HSE06 on r²SCAN geometries gives a Zn atom (bonded to 5 O at 1.95 to 2.38 Å) in a-InGaZnO4 obtained at a quenching rate of 3 K ps⁻¹ (defect-free, quenched sample 2) (remark: such values missed their lab check; a learned potential made the glass) a quadrupole coupling C_Q of ⁶⁷Zn of -27.3 MHz.

r²SCAN on HSE06 geometries predicts that the point defect N_O in low quartz (silicon dioxide) (charge +1, spin 1, about C1 symmetry, nucleus: N with 2 Si at 1.80 to 1.81 Å, part of the defect and with the most spin) (remark: HSE06, which gave the structure, may spread the hole too far; in a test radical the isotropic part was over 25% off the all-electron value) has an isotropic ¹⁴N hyperfine coupling a of 51.4 MHz and an axial ¹⁴N hyperfine coupling b (A∥ = a + 2b) of -21.3 MHz.